Mn<sub>2</sub>Fe<sub>9</sub>Co<sub>5</sub> (P4/mmm, No. 123), Va<sub>Mn</sub> (q = 0) (site 2 of 2), 32 atoms per supercell, pure elements as reference / DFT (PBEsol) / E<sub>f</sub> 1.7 eV
MgScCu<sub>2</sub>Ga<sub>2</sub> (P-3m1, No. 164), Va<sub>Mg</sub> (q = 0), 36 atoms per supercell, pure elements as reference / DFT-LDA (remark: doubtful: it includes the strain energy of another functional's geometry) / E<sub>f</sub> 2.3 eV
HfZr<sub>12</sub>Zn<sub>3</sub> (P4/mmm, No. 123), C<sub>i</sub> (q = 0), 32 atoms per supercell, pure elements as reference / DFT (PBEsol) / E<sub>f</sub> -1.2 eV
HfAuAl (F-43m, No. 216), Va<sub>Au</sub> (q = 0), 48 atoms per supercell, pure elements as reference / SevenNet-l3i5 (machine-learned potential) / E<sub>f</sub> 2.2 eV